Computed values

Within rSCAN, Nb2Co2GeGa [Pmc21] is found to have a calculated band gap of 0.00 eV. Within DFT-PBEsol, Co$_5$CuTi$_6$ [Cmmm] (+1% biaxial strain in the (100) plane) is found to have a calculated band gap of 0.00 eV. Ag$_4$HfSc$_3$ [I4/mmm] (I4/mmm order with 50% unlike pairs) was studied in TM, where its calculated band gap equals 0.00 eV. Mg3Ag2P2Te [P4/mmm] was studied in DFT-PBEsol, where its calculated band gap equals 0.00 eV. AsCuSb [P2$_1$3] (at 1 GPa) was studied in HSE12s, where its calculated band gap equals 0.00 eV. Within DFT (r2SCAN), MgSr$_2$Te$_3$ [P$\bar{3}$m1] (P-3m1 order with 33% unlike pairs) is found to have a calculated band gap of 2.12 eV. Ga$_5$Hf$_4$Zn$_2$ [P2/m] was studied in HISS, where its calculated band gap equals 0.00 eV. Within RS-DDH, Y2SiWO8 [I-4] is found to have a calculated band gap of 4.99 eV. HgO$_7$V$_2$Zn [C2] (C2 order with 33% unlike pairs) was studied in hybrid DFT (HSE06), where its calculated band gap equals 3.34 eV. Within hybrid DFT (HSE06), In$_4$O$_9$Y$_2$ [Cm] (+2% biaxial strain in the (001) plane, other dimensions held) is found to have a calculated band gap of 2.72 eV. Within DFT (LDA), Mg2Ni2Si3 [C2/m] (+1% uniaxial strain along [100]) is found to have a calculated band gap of 0.00 eV. Al$_3$As$_3$BSb [Amm2] (-2% uniaxial strain along [001]) was studied in r2SCANh, where its calculated band gap equals 1.49 eV.